formula & theory & remark & result \\
\hline
amorphous Al69Y31 oxide & r²SCAN+rVV10 & a learned potential made the glass & mean Born charge (Al) 2.71 e; mean Born charge (O) -1.99 e; mean Born charge (Y) 3.62 e \\
non-crystalline 45SnO2·21.7In2O3·19.4Al2O3·14Ga2O3 & r²SCAN+rVV10 & a learned potential made the glass & mean Born charge (Al) 2.86 e; mean Born charge (Ga) 2.99 e; mean Born charge (In) 3.27 e; mean Born charge (O) -2.01 e; mean Born charge (Sn) 3.95 e \\
non-crystalline Si0.78Al0.22O0.329N1.041 & r²SCAN+rVV10 & a learned potential made the glass & mean Born charge (Al) 2.79 e; mean Born charge (N) -2.38 e; mean Born charge (O) -2.04 e; mean Born charge (Si) 3.25 e \\
non-crystalline 62Al2O3·25P2O5·13Na2O & r²SCAN+rVV10 & a learned potential made the glass & mean Born charge (Al) 2.71 e; mean Born charge (Na) 1.12 e; mean Born charge (O) -1.65 e; mean Born charge (P) 3.42 e \\
non-crystalline 49.3Al2O3·50.7ZrO2 & r²SCAN+rVV10 & a learned potential made the glass & mean Born charge (Al) 2.90 e; mean Born charge (O) -2.10 e; mean Born charge (Zr) 4.71 e \\
non-crystalline 72.6TiO2·19.7La2O3·7.6Al2O3 & r²SCAN+rVV10 & a learned potential made the glass & mean Born charge (Al) 3.05 e; mean Born charge (La) 4.38 e; mean Born charge (O) -2.49 e; mean Born charge (Ti) 4.77 e \\
amorphous Hf36Al33Si31 oxide & r²SCAN+rVV10 & a learned potential made the glass & mean Born charge (Al) 2.89 e; mean Born charge (Hf) 4.61 e; mean Born charge (O) -2.00 e; mean Born charge (Si) 3.41 e \\
amorphous Al84Hf16 oxide & r²SCAN+rVV10 & a learned potential made the glass & mean Born charge (Al) 2.82 e; mean Born charge (Hf) 4.46 e; mean Born charge (O) -1.96 e \\
non-crystalline 61.1Nb2O5·15.9Ta2O5·23TiO2 & r²SCAN+rVV10 & a learned potential made the glass; the cells have voids & mean Born charge (Nb) 6.40 e; mean Born charge (O) -2.56 e; mean Born charge (Ta) 6.40 e; mean Born charge (Ti) 5.14 e \\
non-crystalline Ge31Se69 & r²SCAN+rVV10 & a learned potential made the glass & mean Born charge (Ge) 2.36 e; mean Born charge (Se) -1.06 e \\
non-crystalline Hf0.37La0.31Al0.25Zr0.07O1.209N0.341 & r²SCAN+rVV10 & a learned potential made the glass & mean Born charge (Al) 2.77 e; mean Born charge (Hf) 4.53 e; mean Born charge (La) 4.18 e; mean Born charge (N) -2.95 e; mean Born charge (O) -2.49 e; mean Born charge (Zr) 4.74 e \\
non-crystalline Hf0.6Al0.2Zr0.14Si0.06O0.778N0.748 & r²SCAN+rVV10 & a learned potential made the glass & mean Born charge (Al) 2.96 e; mean Born charge (Hf) 4.76 e; mean Born charge (N) -3.12 e; mean Born charge (O) -2.59 e; mean Born charge (Si) 3.30 e; mean Born charge (Zr) 4.93 e \\